Computed values

compound & symmetry & case & method & remark & result \\
\hline
one Cs atom on free-standing pristine graphene & - & - & RPBE on r²SCAN+rVV10 geometries & not checked against measurements & E$_{b}$ for penetration through the sheet, from the landing site 18.10 eV \\
*CO$_{2}$ → *CO + *O on Rh(111) predosed with oxygen to 6.0 atoms nm⁻² & - & 1.01 nm² cell & harmonic transition-state theory on r²SCAN+rVV10//rev-vdW-DF2 & the same calculation in rev-vdW-DF2 missed its lab check on clean surfaces' barriers; the barrier may be too high, as the path starts above the reactants' lowest state; the slab's lower magnetic state isn't used & log10 of the rate constant of the forward reaction in s⁻¹ at 200 °C -2.2; log10 of the rate constant of the forward reaction in s⁻¹ at 300 °C 0.1; log10 of the rate constant of the forward reaction in s⁻¹ at 400 °C 1.8; base-10 logarithm of the per-site reverse rate constant in s⁻¹ at 300 °C and unit coverages -0.6; common logarithm of the reaction probability per surface collision from the gas phase at 300 °C, layer blocking not included -10.6 \\
low-density non-crystalline InGaZnO$_{4}$ (mass density 4.75 g/cm³) & - & O atom (bonded to 1 Ga and 2 Zn; 2.95 Å from the defect) at interstitial H (charge +1; as a hydroxyl; nearest metals Ga at 2.4 Å, Ga at 2.6 Å, Zn at 2.7 Å, Zn at 2.9 Å and In at 3.2 Å) & HSE06 on r²SCAN geometries & such values missed their lab check; a learned potential made the glass & ¹⁷O NMR quadrupolar coupling parameter C_Q 5.49 MHz \\
amorphous SiO2 with 4.1 OH per nm² & - & etch step (*O)3SiF + HF(g) → (*O)2SiF2 + *OH (HF breaking the Si-O back bond, with a neighbouring group of the surface as the proton's relay), at a site where one Si atom starts bonded to F at 1.58, O at 1.60, O at 1.61, O at 1.63 Å, 1.45 nm² cell & r²SCAN+rVV10 & one patch of a glass that a learned potential made; one site of one small amorphous model; the reference surface relaxed to a lower form; the surface is metastable, as it has a lower form & ZPE correction to the activation energy from the adsorbed state -0.07 eV; difference in zero-point vibrational energy between the transition state and the separated reactants 0.01 eV; zero-point energy correction to the pre-reaction adsorption energy 0.08 eV; ΔE$_{ZPE}$ for the reaction, from isolated reactants to product 0.09 eV \\
CHC/Mo(111) & - & 1.2 nm² cell & rev-vdW-DF2 & lies above a mixture of thinner and denser layers in rev-vdW-DF2 & mean formation energy per adsorbate at 11.6 per nm², against CH$_{4}$(g) and H$_{2}$(g) 2.67 eV \\
hcp elemental ruthenium & P6$_{3}$/mmc & diffusion of ruthenium-site copper via ruthenium vacancies, path: the lowest for long-range travel & PBEsol & this method missed its lab check & migration volume ΔV$_{m}$ = ∂E$_{m}$/∂P 1.6 Å³; strain derivative of the migration barrier for biaxial strain in the (001) plane (tensile positive) -52 meV/%; lower limit over orientations of the slope of hopping barrier versus tensile strain, uniaxial loading along [100] -47 meV/%; maximum strain derivative of the migration barrier over orientations, uniaxial stress along [100] (tensile strain positive) 35 meV/% \\
baddeleyite (zirconium(IV) oxide) & - & substitutional palladium on the zirconium site & HSE06 & - & shortest Pd–O separation, defect charge 0 1.94 Å; displacement of Pd from the lattice site in charge state 0 0.30 Å; shortest Pd–O separation, defect charge -1 1.96 Å; displacement of Pd from the lattice site in charge state -1 0.30 Å; shortest Pd–O separation, defect charge -2 1.96 Å; displacement of Pd from the lattice site in charge state -2 0.80 Å \\
gas-phase reaction CH3CH(OH)CH2NCH2 → CH3CHCHNCH2 + H2O & - & - & r²SCAN-D4//PBE0-D3(BJ) & not checked against measurements & enthalpy of reaction at 298 K 37.7 kJ/mol \\
CaPdSi & P2$_{1}$/c & r2SCAN structure, axes b < a < c & r²SCAN + Boltzmann transport with a constant mean free path & this method missed its lab check; the bands' parts of the mean Hall coefficient nearly cancel, so unequal scattering could change even its sign & apparent carrier concentration from the magnitude of the mean Hall coefficient at 295 K 14.4 ×10²² cm⁻³; Hall mobility per nanometre of carrier mean free path (T = 295 K) 0.165 cm2/V·s \\
clean C54-TiSi$_{2}$(001) & - & inhibitor layer of (dimethylamino)trimethylsilane (bound by SiMe3(NMe2) → SiC3H9* + C2H6N*), 1.57 nm² cell & rev-vdW-DF2//r²SCAN+rVV10 & r2SCAN+rVV10 missed its lab check on layers' densities and losses; the slab has a lower form & stepwise reaction energy per added molecule for a coverage increase from 0 to 0.6 molecules/nm² -1.35 eV \\
planar-constrained hexagonal h-AlN with 25% of the cations replaced by Ca and 25% by Ti & - & stress-free, one quasi-random Al24Ca12Ti12N48 cell & r²SCAN+rVV10 & - & cell volume normalized per cation site 23.33 Å³; axial ratio c/a 1.251 \\
F-covered monoclinic HfO$_{2}$($\bar{1}$11), 18.3 F atoms/nm² & - & ligand transfer F* + In(CH3)3 → CH3* + InF(CH3)2, which hands CH3 to a top Hf atom (originally bonded to 5 F and 3 O), 1.31 nm² cell & transition-state theory on RPBE//r²SCAN+rVV10 & r2SCAN+rVV10 missed its lab check on barriers; a barrierless path may exist; a lower path may exist; the products lie above the transition state; the starting site has a lower form; the surface is metastable, as it has a lower form & log10 of the rate per empty site in s⁻¹ for gas-phase reactant at 1 Torr crossing the barrier at 150 °C -14.4; log10 of the rate per empty site in s⁻¹ for gas-phase reactant at 1 Torr crossing the barrier at 250 °C -11.7; log10 of the rate per empty site in s⁻¹ for gas-phase reactant at 1 Torr crossing the barrier at 350 °C -9.9 \\